amorphous ternary oxide containing indium and zinc in a mole ratio of 2 to 1, O atom (bonded to 3 In; 2.74 Å from the defect) at an O vacancy with one H 2.5 Å away (charge -1; as H on metal; the missing O was bonded to 4 In; the metals nearest to the vacant site are In at 1.6 Å, In at 1.9 Å, In at 2.4 Å, In at 2.6 Å and Zn at 3.6 Å) by LAK on r2SCAN geometries (remark: such values missed their lab check; a learned potential made the glass; it may ionize in a larger cell; metals trap two of the electrons, and in HSE06 such forms are almost never as stable as charge +1; the sign means little, as η is near 1) => ¹⁷O quadrupolar coupling constant C_Q -3.73 MHz
polar orthorhombic (Pca21) HfO2 with uncompensated vacancies on 3.12% of the O sites, (001) film at -2% biaxial strain, Hf32O62 cell, uniform polarization reversal through the tetragonal structure by DFT-r2SCAN (remark: not checked against measurements) => ferroelectric switching barrier 80.9 meV per formula unit, energy difference between the reversed and initial states at fixed dopant positions 0.0 meV per formula unit, Ps = ΔP/2 along the c axis 59.3 μC/cm2
wurtzite AlN in #186, Be(Al)-Mg(Al) complex, charge 0, spin 1, about C1 symmetry, nucleus: N with 3 Al at 1.88 to 1.89 Å, with the most spin by r2SCAN on HSE06 geometries => ¹⁴N NQCC 5.47 MHz, local spin population from Voronoi analysis 0.730 electrons
clean (0001) surface of cobalt, C atom (bonded to 3 H and C) of intact adsorbed butanal, θ = 1.19 nm⁻² by RPBE ΔSCF on r2SCAN+rVV10 geometries (remark: not checked against measurements; the hole is probably overscreened in this small cell; a charge-transfer final state, so the main line may lie higher) => core-level C 1s binding-energy shift (relative to C bonded to 3 H and C in gaseous butanal, after adding the adsorbate-free surface's work function) -0.50 eV